Calculated properties

At the DFT (r2SCAN) level, a neutral Cs vacancy in Cs2PdH2 [I4/mmm] (25-atom cell) shows a calculated largest spacing between adjacent energy levels near the Fermi level of 1.708 eV and a calculated electronic gap between occupied and empty levels of 0.000 eV.
At the DFT (PBEsol) level, the Cu_{Mg} defect (11-fold site) in beta′-Mg9Si5 (1 in 18) shows a ΔE_sub of 0.93 eV.
According to hybrid DFT (HSE06), monoclinic La3NOS2(100) [C2/m, No. 12] (7.8 Å film) has a mean nearest-neighbour distance of 2.396 Å, a z_max − z_min of the slab's atomic positions of 6.158 Å and a closest atom–atom distance of 2.038 Å.
Experimentally, CaSe (Fm-3m) has a band gap of 3.85 eV (NaCl type, single crystal, 2 K, indirect, X conduction band to Gamma valence band). According to DFT (PBEsol), rock-salt CaSe [Fm-3m] has a calculated electronic band gap of 1.88 eV.